Within PET-OMat-S (machine-learned potential), AgHgBi2As2 [Pm] is found to have a formation energy of 0.12 eV/atom.
Within HSE, RbPBr6 [C2/m] is found to have a formation energy of -0.68 eV/atom.
Within HSE, NbRu3Si4 [R3] is found to have a formation energy of -0.68 eV/atom.
Within LDA, Cs2SeN2 [R-3m] is found to have a formation energy of -0.77 eV/atom.
Within r²SCAN, ZrNi2Cu3 [P6/mmm] is found to have a formation energy of -0.18 eV/atom.
CdSb2 [P43212] was studied in HSE, where its formation energy equals -0.09 eV/atom.
Within PET-OMat-S (machine-learned potential), Al3PSb2 [Imm2] is found to have a formation energy of -0.27 eV/atom.
Within SCAN+rVV10, Sn3S2I2 [C2/m] is found to have a formation energy of -0.55 eV/atom.
Within SCAN, ordered BaSe1.5S0.5 [P1] (remark: doubtful: it includes the strain energy of another functional's geometry) is found to have a formation energy of -1.61 eV/atom.
Zr2AlN3 [Immm] was studied in LDA (remark: doubtful: it includes the strain energy of another functional's geometry), where its formation energy equals -2.05 eV/atom.
Within HSE, Ba3Hg2Cd2As4 [P-3m1] is found to have a formation energy of -0.74 eV/atom.
Within LDA, KBr2Cl [R-3m] is found to have a formation energy of -1.10 eV/atom.
NbW2Au3 [P4/mmm] was studied in rev-vdW-DF2 (remark: doubtful: it includes the strain energy of another functional's geometry), where its formation energy equals 0.22 eV/atom.
tungsten diboride [Pmmn] was studied in BEEF-vdW, where its formation energy equals -0.35 eV/atom.
Rh7Al [Fm-3m] was studied in HSE (remark: doubtful: it includes the strain energy of another functional's geometry), where its formation energy equals -0.33 eV/atom.
TaAu [P4/nmm] was studied in HSE, where its formation energy equals -0.10 eV/atom.